{"formula": "LuRu", "sg": "Pm-3m", "xc": "r2SCAN", "permittivity at 633 nm (ε1)": 0.92, "permittivity at 633 nm (ε2)": 8.5}
{"formula": "Pb2Rh", "sg": "I4/mcm", "xc": "r2SCAN", "colour CIELAB (L*)": 82, "colour CIELAB (a*)": 1, "colour CIELAB (b*)": 2, "colour CIELAB (C*)": 2}
{"formula": "Fe3Ni12Rh", "sg": "P4/mmm", "xc": "r2SCAN", "electrons per atom (filled shells, Fe 3d)": 6.6, "band centre from the Fermi level (filled shells, Fe 3d) [eV]": -3.78, "electrons per atom (filled shells, Ni 3d)": 8.8, "band centre from the Fermi level (filled shells, Ni 3d) [eV]": -2.48, "electrons per atom (filled shells, Rh 4d)": 8.4, "band centre from the Fermi level (filled shells, Rh 4d) [eV]": -3.20}
{"formula": "IK2O6Tb", "sg": "Fm-3m", "xc": "r2SCAN", "mean Bader basin volume (K) [Å³]": 17.0, "mean Bader basin volume (Tb) [Å³]": 13.7, "mean Bader basin volume (I) [Å³]": 8.2, "mean Bader basin volume (O) [Å³]": 14.1}
{"formula": "F6K2NaRu", "sg": "P21/c", "xc": "r2SCAN", "field gradient Vzz (K) [×10²¹ V/m²]": 1.34, "field gradient's asymmetry (K)": 0.35, "quadrupole coupling size (K) [MHz]": 1.95, "highest NQR line (K) [MHz]": 0.995, "field gradient Vzz (Na) [×10²¹ V/m²]": -0.073, "field gradient's asymmetry (Na)": 0.35}
{"formula": "Co2IrRh", "sg": "I-4m2", "xc": "r2SCAN + spin-orbit coupling", "magnetic anisotropy constant [MJ/m³]": -25.2, "magnetic anisotropy energy [meV per magnetic atom]": -4.0, "spin magnetisation [T]": 0.97}
{"formula": "Br2CdS2Sn2", "sg": "C2/m", "xc": "r2SCAN + spin-orbit coupling", "valence spin splitting [meV]": 0.00, "valence spin splitting coefficient α [eV Å]": 0.00, "conduction spin splitting [meV]": 0.00, "conduction spin splitting coefficient α [eV Å]": 0.00}
{"formula": "C4H12I3O2S2Tl", "sg": "C2/c", "xc": "r2SCAN+rVV10", "field gradient Vzz (Tl) [×10²¹ V/m²]": 22.1, "field gradient's asymmetry (Tl)": 0.13, "field gradient Vzz (O) [×10²¹ V/m²]": 16.4, "field gradient's asymmetry (O)": 0.13, "quadrupole coupling size (O) [MHz]": 10.1, "highest NQR line (O) [MHz]": 3.03}
{"formula": "Cu5Ni4Pd4", "sg": "I4/m", "xc": "r2SCAN", "plasma frequency [eV]": 4.30, "rms Fermi velocity [×10⁵ m/s]": 3.51, "resistivity times mean free path [×10⁻¹⁶ Ω m²]": 13.9, "lowest plasma frequency [eV]": 4.29, "highest plasma frequency [eV]": 4.31, "resistivity times mean free path along best axis [×10⁻¹⁶ Ω m²]": 12.5}
{"formula": "AsCHfTa", "sg": "P-3m1", "xc": "r2SCAN", "field gradient Vzz (Hf) [×10²¹ V/m²]": 2.75, "field gradient's asymmetry (Hf)": 0.00, "quadrupole coupling size (Hf) [MHz]": 224, "highest NQR line (Hf) [MHz]": 48.1, "field gradient Vzz (Ta) [×10²¹ V/m²]": -3.83, "field gradient's asymmetry (Ta)": 0.00}
{"formula": "Ag2Al2Sr", "sg": "P4/nmm", "xc": "r2SCAN", "mean Bader charge (Sr) [e]": 1.39, "mean Bader charge (Ag) [e]": -1.55, "mean Bader charge (Al) [e]": 0.85}
{"formula": "Na3LaS3", "sg": "R-3", "xc": "r2SCAN+rVV10", "electron mass (in the ab plane) [m_e]": 1.1, "electron mass (along c) [m_e]": 3.7}
{"formula": "Ca9N2Sb3", "sg": "P-3m1", "case": "121Sb nuclear gamma resonance (NGR) spectrum", "xc": "r2SCAN+rVV10", "mean isomer shift against InSb [mm/s]": 1.75}
{"formula": "AsLa8S3Te4", "sg": "R-3m", "xc": "r2SCAN+rVV10", "field gradient Vzz (As) [×10²¹ V/m²]": 0.50, "field gradient's asymmetry (As)": 0.00, "quadrupole coupling size (As) [MHz]": 3.78, "highest NQR line (As) [MHz]": 1.89, "field gradient Vzz (S) [×10²¹ V/m²]": 0.27, "field gradient's asymmetry (S)": 0.54}
{"formula": "CuRhY2", "sg": "Amm2", "xc": "r2SCAN", "interband ε2 (0.5 eV)": 39, "interband ε2 (0.75 eV)": 41, "interband ε2 (1 eV)": 28, "interband ε2 (1.25 eV)": 34, "interband ε2 (1.5 eV)": 22, "interband ε2 (2 eV)": 16}
{"formula": "Ag6Ca2Ga3", "sg": "P-62m", "xc": "r2SCAN", "interband ε2 (3 eV)": 4.2, "interband ε2 (5 eV)": 4.7}
{"formula": "CaMgSrZn", "sg": "F-43m", "xc": "r2SCAN", "mean Bader basin volume (Sr) [Å³]": 22.9, "mean Bader basin volume (Ca) [Å³]": 18.0, "mean Bader basin volume (Mg) [Å³]": 38.5, "mean Bader basin volume (Zn) [Å³]": 41.9}
{"formula": "Eu2ZnGa", "sg": "Fm-3m", "xc": "r2SCAN", "unscreened plasma energy of free electrons [eV]": 3.02, "lowest plasmon [eV]": 11.72, "sunlight absorbed by an opaque piece [%]": 42, "daylight through a 10 nm film [%]": 26, "mean interband ε2 from 800 to 2500 nm": 32}
{"formula": "Cu3Nb2O12Ti2", "sg": "C2/m", "xc": "r2SCAN shifted to the HSE06 gap", "onset of direct absorption at 1 per μm [eV]": 3.39, "theoretical onset above band gap [eV]": 0.38, "onset of direct absorption at 10 per μm [eV]": 3.50, "direct absorption at 589 nm [per μm]": 0.00, "efficiency of an ideal solar cell 0.5 μm thick by direct absorption [%]": 1.9}
{"formula": "AlGeLaO5", "sg": "C2/c", "xc": "r2SCAN", "r2SCAN gap without the coupling [eV]": 4.42}
{"formula": "GaHNaP", "sg": "P3m1", "xc": "r2SCAN", "volume [Å³ per atom]": 17.3}
{"formula": "Li2EuGeSe4", "sg": "I-42m", "xc": "r2SCAN", "mean Bader charge (Li) [e]": 0.89, "mean Bader charge (Eu) [e]": 1.51, "mean Bader charge (Ge) [e]": 1.05, "mean Bader charge (Se) [e]": -1.08}
{"formula": "S3V", "sg": "P21/m", "xc": "r2SCAN+rVV10", "states at the Fermi level per eV per atom of its element (V 3d)": 0.67, "states at the Fermi level per eV per atom of its element (S 3p)": 0.11}
{"formula": "Rb3HgGe2Br9", "sg": "P-3m1", "xc": "r2SCAN+rVV10", "distance to the next valence band [eV]": 1.37}